Task: estimate the HSE06+D3 result for Ga(NH$_2$)F$_2$ (C222$_1$).
Answer: heat of formation -1.52 eV atom⁻¹